| Formula | Symmetry | System | Theory | Remark | Result |
|---|---|---|---|---|---|
| cubic platinum dialuminide (PtAl$_2$) | Fm$\bar{3}$m, No. 225 | vacancy-mediated migration of Sb, substitutional on the Al site, paired with V_Al | RPBE on r2SCAN geometries | the same calculation in r2SCAN missed its lab check | Q at fixed vacancy concentration 0.88 eV |
| amorphous SrTiO$_3$ network | - | reaction Sr-O + H2 → Sr-H + H-O of one molecule with one Sr-O bond, for one 2.54 Å bond chosen for a low-energy transition state, attacked Sr bonded to 7 O, leaving O bonded to 1 Ti and 3 Sr at 100°, 104° and 146° to that bond | r2SCAN+rVV10 | a learned potential made the glass; other bonds change too | ΔZPE of the pre-reaction complex (vs. free molecule + bare glass) 0.15 eV |
| reaction TiCpCl3* + Si* → TiCpCl2* + SiCl* on Si/Ti-terminated Ti5Si3(0001) | - | - | harmonic transition-state theory on rev-vdW-DF2 | this method missed its lab check on barriers; the program warned about an electronic state; an adsorbate's ring lies on the surface, and has nearly left its metal | log10 of the reverse rate constant in s⁻¹ at 300 °C, per site at unit coverages -11.3 |
| beta-trisilicon tetranitride | - | Pd-on-Si substitution (Pd$_\text{Si}$), charge +1, spin 1/2, about Cs symmetry, nucleus: Pd with 4 N at 1.83 to 1.98 Å, part of the defect and with the most spin | HSE06 | transition-metal guests' couplings missed their lab check; the orbital term is left out, and may be large | b(¹⁰⁵Pd) [A∥ = a + 2b] 18.8 MHz |
| excess chlorine atom in a-Ti$_{42}$C$_{17}$N$_{41}$ | - | averaged over cells, excluding ZPE | RPBE on rescaled r2SCAN geometries | not checked against measurements; a site's energy may be too low, if the glass itself settled; a most stable site has a host atom moved to another place, and a lower one may have been missed; a learned potential made the glass | incorporation energy per atom at the most stable site (Cl$_2$ gas reference) -0.85 eV |
| heavily zinc-doped GaAlAs$_2$ (P-4m2) with 12.5% gallium-site substitution (1.4×10²¹ cm⁻³) | - | atomically ordered alloy, neutral dopants on a regular lattice, r2SCAN cell of the dopant-free crystal, SOC off | r²SCAN | the same calculation in HSE06 missed its lab check | rigid-band blue shift of the absorption edge of the undoped host at the same hole density 0.392 eV; optical effective mass of the undoped host at the same hole concentration in the rigid-band approximation 0.510 m_e; unscreened plasma energy of the undoped host in the rigid-band approximation at the same hole concentration 1.92 eV |
| unsupported (0001) slab of corundum-type α-Al$_2$O$_3$ (space group R$\bar{3}$c) containing 7 cation layers | - | hkl referred to a 4.8×4.8×13.0 Å cell, p(2×2) surface cell, clean surfaces, 1 Sc substituting Al per 78 Å², dopants at the film centre | LDA on r2SCAN+rVV10 geometries | not checked against measurements | solution energy (taking up bixbyite Sc2O3 and giving off corundum) 0.872 eV per Sc; absolute difference in vacuum-level step between the doped and undoped films 0.15 eV |
| amorphous In-Ga-Zn oxide (In:Ga:Zn = 4:1:1) | - | In atom (bonded to 6 O; 3.14 Å from the defect) at an O vacancy (charge +2; the missing O was bonded to 2 In and 1 Zn; nearest metals In at 2.3 Å, Zn at 2.4 Å, In at 2.6 Å, Zn at 2.9 Å and In at 3.1 Å) | HSE06 on r2SCAN geometries | such values missed their lab check, which had only other elements; a learned potential made the glass | QCC C_Q for In-115 141 MHz |
| cubic magnesium aluminum oxide (MgAl$_2$O$_4$) | Fd$\bar{3}$m, No. 227 | spinel structure, uniaxial tension along [100], other stresses relaxed | r²SCAN | past the first instability in r2SCAN | Al-O bond length (most elongated bond of this type) under a tensile strain of 17.5% 2.198 Å; Al-O bond length (most elongated bond of this type) under a tensile strain of 20% 2.257 Å; Al-O bond length (most elongated bond of this type) under a tensile strain of 22.5% 2.320 Å; Al-O bond length (most elongated bond of this type) under a tensile strain of 25% 2.387 Å; Al-O bond length (most elongated bond of this type) under a tensile strain of 27.5% 2.456 Å |
| monoclinic ZrO2 | P21/c | C on O's site next to Ti on Zr's site, charge -1, spin 1/2, on the O site with 4 Zr at a mean 2.21 Å, about C1 symmetry, nucleus: O with 3 Zr at 2.12 to 2.21 Å and 1 Ti at 2.32 Å, 2.57 Å from the atom with the most spin | HSE06 | this charge is never the stable one | ¹⁷O HFC principal value A$_{ii}$ (lowest in magnitude) -13.3 MHz; ¹⁷O HFC principal value A$_{ii}$ (second largest in magnitude) -13.8 MHz; oxygen-17 hyperfine interaction tensor eigenvalue farthest from zero -42.1 MHz; A$_{iso}$^core(¹⁷O) 7.53 MHz |
| reaction Co(cyclo[CCHCHCHCH])(Cp)* → Co(Cp)* + cyclo[CCHCHCHCH]* on Co/Si-terminated CoSi(100) | - | - | harmonic transition-state theory on rev-vdW-DF2 | this method missed its lab check on barriers; an adsorbate's ring lies on the surface, and has nearly left its metal | log10 k$_f$(200 °C) in s⁻¹ 4.2; log10 k$_f$(300 °C) in s⁻¹ 5.8; log10 k$_f$(400 °C) in s⁻¹ 6.9 |
| bare WZ ZnO (10$\bar{1}$0) surface | - | etch step *OH + *OH → *O + H2O(g) (H2O forming from OH and a neighbouring OH; once the site has reacted with 2 HBr), simulation box with 1.34 nm² in-plane area | rev-vdW-DF2//r2SCAN+rVV10 | not checked against measurements; the initial surface may have a lower form | E$_a$ 1.89 eV; ΔE‡_rev (adsorbed products → TS) 0.76 eV |